α-cristobalite SiO2(101) with 4.9 single silanols per nm², reaction O-Sn(NMe2)3* + H2O + H2O → O-Sn(NMe2)2(OH)* + HNMe2 + H2O (co-reactant's ligand exchange; following O-H* + Sn(NMe2)4 → O-Sn(NMe2)3* + HNMe2; the grafted Sn is bonded to one O of the surface), 1.63 nm² cell by HSE06-D3(BJ)//r²SCAN+rVV10 (remark: not checked against measurements) -> coadsorption energy of the two molecules prior to reaction (negative when bound) -1.19 eV, reaction energy after desorption of the gaseous product, relative to the separated reactants -0.15 eV, energy change from the separated reactants to the separated products, at the energetically preferred site found -0.24 eV, reaction energy ΔE, separated reactants → adsorbed products (before desorption) -1.44 eV, energy cost of releasing both volatile products from the surface into the gas phase 1.29 eV